DFT results

LaO(OH) (Pmn21)
functional: r²SCAN+D4
mass density: 5.44 g/cm3
ΔE vs. competing phases: 31 meV per atom
expt.: LaO(OH) (monoclinic, P21/m): density 5360 kg/m³